Simulation summary

We ran HSE06 with spin–orbit coupling on B_i in the a-Ti0.50(Si,Ge)0.50 layer of a contact to Si0.5Ge0.5 (site 3, coordination 1 Ti + 2 Ge + 1 Si, sample 4) and found that its E_seg relative to the bulk is -0.91 eV and its change in electron barrier height (ΔΦB,n) is 0.187 eV.

We ran r2SCAN (VASP, relaxed, k points: 4) on As_Si at the a-Ti0.33Si0.67/Si contact (plane 3, site 1, 4 Si neighbours, sample 2) and found that its E_seg relative to the bulk is -0.58 eV, its change in electron barrier height (ΔΦB,n) is -0.534 eV and its dopant-induced volume change is 1.48 Å^3.

When an amorphous Ti0.50Si0.50 contact on Si (wide sample 3) with Ga in place of the Si atom at site 20 in the film (adjacent to 6 Ti and 4 Si) is calculated with HSE06 with spin–orbit coupling, the E_seg relative to the bulk is -0.83 eV and the change in electron barrier height (ΔΦB,n) is 0.006 eV.

When As_Ge at the a-Ti0.50(Si,Ge)0.50/Si0.5Ge0.5 contact (plane 4, site 6, 2 Ge + 2 Si neighbours, wide sample 6) is calculated with r2SCAN (VASP, unrelaxed), the E_seg relative to the bulk is -0.6 eV and the change in electron barrier height (ΔΦB,n) is -0.460 eV.

When B_Si at the a-Ti0.50Si0.50/Si contact (plane 4, site 1, 4 Si neighbours, sample 26) is calculated with HSE06 with spin–orbit coupling, the E_seg relative to the bulk is -1.00 eV and the change in electron barrier height (ΔΦB,n) is 0.657 eV.

We ran r2SCAN (our DFT code, on VASP's structure, k points: 4) on the Ga impurity occupying the Si site with 2 Ge and 2 Si neighbours on the film side of the interface between Si0.5Ge0.5 and amorphous Ti0.50(Si,Ge)0.50 (site 1, sample 11) and found that its E_seg relative to the bulk is -0.54 eV and its change in electron barrier height (ΔΦB,n) is 0.096 eV.

When the phosphorus impurity occupying germanium site 3 in plane 5, surrounded by 3 Ge and 1 Si, at an amorphous Ti0.50(Si,Ge)0.50 contact on Si0.5Ge0.5 (sample 9) is calculated with r2SCAN (our DFT code, on VASP's structure), the E_seg relative to the bulk is -0.17 eV and the change in electron barrier height (ΔΦB,n) is -0.780 eV.

When C for Si in plane 3 (site 1, with 2 Ge and 2 Si as neighbours) at a contact of amorphous Ti0.62(Si,Ge)0.38 on Si0.5Ge0.5, sample 1 is calculated with HSE06 with spin–orbit coupling, the E_seg relative to the bulk is 0.05 eV and the change in electron barrier height (ΔΦB,n) is -0.045 eV.

We ran r2SCAN (our DFT code, on VASP's structure, k points: 4) on Al for Si in plane 3 (site 1, with 4 Si as neighbours) at a contact of amorphous Ti0.50Si0.50 on Si, sample 2 and found that its E_seg relative to the bulk is -1.11 eV and its change in electron barrier height (ΔΦB,n) is 0.288 eV.

When Se for Si in the film (site 8, with 5 Ti and 3 Si as neighbours) at a contact of amorphous Ti0.50Si0.50 on Si, wide sample 9 is calculated with HSE06 with spin–orbit coupling, the E_seg relative to the bulk is -1.59 eV and the change in electron barrier height (ΔΦB,n) is 0.003 eV.

When S for Si in plane 1 (site 1, with 2 Ge and 2 Si as neighbours) at a contact of amorphous Ti0.50(Si,Ge)0.50 on Si0.5Ge0.5, wide sample 1 is calculated with HSE06 with spin–orbit coupling, the E_seg relative to the bulk is -2.39 eV and the change in electron barrier height (ΔΦB,n) is -0.108 eV.

We ran r2SCAN (our DFT code, on VASP's structure) on S_Si at the a-Ni0.50Si0.50/Si contact (plane 1, site 1, 4 Si neighbours, sample 3) and found that its E_seg relative to the bulk is -1.49 eV and its change in electron barrier height (ΔΦB,n) is -0.666 eV.

When Sb for Si in the film (site 1, with 1 Ti and 3 Si as neighbours) at a contact of amorphous Ti0.50Si0.50 on Si, sample 10 is calculated with HSE06 (VASP, unrelaxed, k points: 2, spin orbit: False), the E_seg relative to the bulk is -0.86 eV and the change in electron barrier height (ΔΦB,n) is -0.280 eV.

We ran r2SCAN (VASP, unrelaxed, k points: 6) on S substituting for Si in atomic layer 1 of the interface between amorphous Ti0.50Si0.50 and Si (site 3, coordinated by 6 Ti and 2 Si, sample 11) and found that its E_seg relative to the bulk is -1.81 eV and its change in electron barrier height (ΔΦB,n) is -0.031 eV.

We ran HSE06 with spin–orbit coupling on the Al_Ge substitutional defect with 3 Ti, 2 Ge and 1 Si nearest neighbors at site 2 in plane 1 of Si0.5Ge0.5/a-Ti0.50(Si,Ge)0.50 interface sample 10 and found that its E_seg relative to the bulk is -0.51 eV and its change in electron barrier height (ΔΦB,n) is 0.071 eV.

When P for Si in the film (site 1, with 4 Ti and 1 Si as neighbours) at a contact of amorphous Ti0.50Si0.50 on Si, sample 1 is calculated with r2SCAN (our DFT code, on VASP's structure), the E_seg relative to the bulk is -1.17 eV and the change in electron barrier height (ΔΦB,n) is 0.065 eV.

We ran r2SCAN (our DFT code, on VASP's structure) on P_Si at the a-Co0.50Si0.50/Si contact (plane 4, site 2, 4 Si neighbours, sample 2) and found that its E_seg relative to the bulk is -0.57 eV and its change in electron barrier height (ΔΦB,n) is -0.840 eV.

When an amorphous Ti0.50Si0.50 contact on Si (wide sample 4) with Sn in place of the Si atom at site 22 in the film (adjacent to 8 Ti and 2 Si) is calculated with r2SCAN (VASP, relaxed), the E_seg relative to the bulk is 0.53 eV, the change in electron barrier height (ΔΦB,n) is -0.009 eV and the dopant-induced volume change is 6.22 Å^3.

We ran HSE06 with spin–orbit coupling on In for Si in plane 3 (site 4, with 4 Si as neighbours) at a contact of amorphous Ti0.62Si0.38 on Si, sample 2 and found that its E_seg relative to the bulk is -1.17 eV and its change in electron barrier height (ΔΦB,n) is 0.263 eV.

We ran HSE06 with spin–orbit coupling on As_Si at the a-Pt0.50Si0.50/Si contact (plane 1, site 1, 4 Si neighbours, sample 1) and found that its E_seg relative to the bulk is -1.00 eV and its change in electron barrier height (ΔΦB,n) is -0.350 eV.

We ran HSE06 with spin–orbit coupling on C_Si in the film at the a-Ti0.33Si0.67/Si interface (sample 4, site 1, neighbors: 4 Si) and found that its E_seg relative to the bulk is 0.55 eV and its change in electron barrier height (ΔΦB,n) is -0.012 eV.

When Sb replacing Si at site 1, coordinated by 4 Ti and 3 Ge, in the amorphous layer of an a-Ti0.62(Si,Ge)0.38/Si0.5Ge0.5 contact (sample 3) is calculated with r2SCAN (VASP, unrelaxed), the E_seg relative to the bulk is -0.81 eV and the change in electron barrier height (ΔΦB,n) is -0.083 eV.

We ran r2SCAN (our DFT code, on VASP's structure, k points: 4) on the In dopant occupying void site 3, surrounded by 2 Ti and 8 Ge atoms, in the film of amorphous-Ti0.50Ge0.50-on-Ge contact sample 2 and found that its E_seg relative to the bulk is 0.01 eV and its change in electron barrier height (ΔΦB,n) is -0.072 eV.